r2SCAN predicts that NaLiNb2Te4 in P-3m1 has an effective mass of electrons of 0.61 m0.
r2SCAN+U predicts that cubic double perovskite TaCrSr₂O₆ has an effective mass of electrons of 0.66 m0.
r2SCAN+rVV10 gives C6H6Br2O3 in C2/c an effective mass of electrons of 3.70 m0.
r2SCAN gives Bi₂YbO₄Cl in P4/mmm an effective mass of electrons of 33.00 m0.
r2SCAN+rVV10 gives MoTiTe₃F in P3m1 an effective mass of electrons of 1.40 m0.
r2SCAN+rVV10 gives MgLi₂I₂Br₂ in Cmmm an effective mass of electrons of 0.45 m0.
r2SCAN+U gives LiCo2O4 in P2/m an effective mass of electrons of 4.20 m0.
r2SCAN+rVV10 gives C8H16N6O6S2 in P-1 an effective mass of electrons of 6.90 m0.